Computed values

With PET-OMAD-S (machine-learned potential), we obtain for Cu2V6Ti3Ta (space group #160) a transverse acoustic velocity v_T in polycrystalline form of 2.796 km s⁻¹ and a θ_D from elastic constants of 387.2 K.
Calculations on the (101) surface of Nb4MoGe3 (space group I4/mcm) (11.3 Å film) with v2-sregTM yield an average DOS within approximately ±0.2 eV of the Fermi level of 0.532 states/eV per atom.
With DFT-PBEsol, we obtain for a (010)-oriented slab of InTi4 (about 8 Å thick ({001} on the underlying tetragonal axes), with Sn for the outermost In) an E_vac − E_F of 3.98 eV.
With hybrid DFT (HSE06), we obtain for Al6Ag6WMoTi2 (space group #69) (remark: doubtful: it includes the strain energy of another functional's geometry) a formation energy referenced to the Pmmm phases of TiMoAg3Al3 and TiWAg3Al3 of 0.151 meV/atom.
With DFT-PBEsol, we obtain for a neutral Cs vacancy (next to 7 Au) in AgAu3Cs4 (space group #25) (32-atom cell) (remark: doubtful) a net spin magnetic moment per cell of 0.250 μ_B and a largest local spin magnetic moment μ_spin of 0.012 μ_B.
Calculations on Zn3HgCdSe5 (space group #44) with DFT-PBEsol yield a m_h* (harmonic average over directions) of 0.116 m0, a Voigt–Reuss–Hill shear modulus of 21.59 GPa, a polycrystalline Young's modulus (Hill) of 57.86 GPa, a Poisson's ratio (Voigt–Reuss–Hill average) of 0.340 and a longitudinal sound velocity v_l (polycrystalline) of 3.826 km s⁻¹.
With PBEsol+DMFT, we obtain for a (100)-oriented slab of CrP2 (chromium diphosphide) (about 7 Å thick, with W for the outermost Cr) a largest persistent d-electron local moment in the paramagnet of 0.193 μ_B, a largest unscreened (instantaneous) d-shell local moment of 1.841 μ_B and a quasiparticle mass enhancement of 1.094.
Calculations on Bi substituting for Sn (site 2 of 2) in Sn3Te4 (space group R-3m) (1 in 12) with DFT (r2SCAN) yield an average DOS within approximately ±0.4 eV of the Fermi level of 0.459 states/eV per atom.